Computed values

## In2Al3PAs4 [No. 44]
DFT-PBEsol results
remark: doubtful
mean high-frequency relative permittivity: 11.01
direction-averaged n(0): 3.318

## AuAlS2 [No. 160]
DFT-PBEsol results
remark: doubtful
mean high-frequency relative permittivity: 10.52
direction-averaged n(0): 3.243

## hexalithium uranate [No. 166], +3% uniaxial strain along [1-100]
DFT-PBEsol results
mean high-frequency relative permittivity: 3.208
direction-averaged n(0): 1.791

## SrAg2Te2 [P-3m1]
DFT-PBEsol results
remark: doubtful
mean high-frequency relative permittivity: 9.733
direction-averaged n(0): 3.120

## CsTaI6 [No. 12]
DFT-PBEsol results
remark: doubtful
mean high-frequency relative permittivity: 6.050
direction-averaged n(0): 2.460

## Al8Sb7As [Fmm2]
DFT-PBEsol results
remark: doubtful
mean high-frequency relative permittivity: 11.80
direction-averaged n(0): 3.435

## B3P2As [No. 25], at 4 GPa
DFT-PBEsol results
remark: doubtful
mean high-frequency relative permittivity: 9.560
direction-averaged n(0): 3.092

## Rb2NaNF6 [No. 225]
AK13 results
mean high-frequency relative permittivity: 2.419
direction-averaged n(0): 1.555
birefringence Δn (n_e − n_o): 0.000